compound  symmetry  functional  heat of formation [eV per atom]
Hg3S2Se  Immm  vdW-DF3-opt2  -0.09
cadmium aluminum selenide  I-42m  PBEsol  -0.76